Ba4Pd2CuAuP4 (Imm2) was studied in HSE, where its DOS within ~0.4 eV of E_F equals 0.205 states/eV per atom. Within CHGNet 0.3.0 (machine-learned potential), Ni2Ga2Sn (P-3m1) (biaxially strained by -4.5% in the (0001) plane) is found to have an E_strain of 11.25 meV/atom and a mean in-plane stress σ_∥ (positive = tensile) of -0.744 GPa. Within BEEF-vdW, ordered AuBr1.5Cl0.5 (Pm) (pressure: 4 GPa) is found to have a V/N of 24.8 A^3/atom. GaSc2In2N5 (C2/m) was studied in GGA-PBEsol, where its Hill-averaged shear modulus G_H equals 116.8 GPa, its modulus of elasticity (Hill average) equals 292.5 GPa, its Poisson's ratio (Voigt–Reuss–Hill average) equals 0.252, its longitudinal acoustic velocity (polycrystalline average) equals 7.271 km s⁻¹ and its transverse elastic wave velocity in the polycrystal equals 4.186 km s⁻¹. Within PET-MAD-S 1.6+D3(BJ) (machine-learned potential), Ca3SeC3 (P-6m2) is found to have a bulk modulus B_0 of 64 GPa. Within PET-MAD-S 1.6+D3(BJ) (machine-learned potential), Ba2Ag2SeTeBr2 (P4mm) is found to have a bulk modulus B_0 of 34 GPa. Within HSE, BeHgPb2As4 (I-42m) (cell parameters taken from BeHgSn2As4) is found to have a theoretical bandgap of 0.00 eV. Within BEEF-vdW, Ca2Bi3 (C2/m) is found to have a theoretical bandgap of 0.00 eV.